With vdW-DF2, we obtain for RuCp2 on bare Pt(111) (associative (non-dissociative) adsorption at 0.94 nm⁻²) (remark: partly dissociated, with a bond stretched by over 18%) a closest bonding distance of adsorbate Ru to surface Pt of 2.58 Å.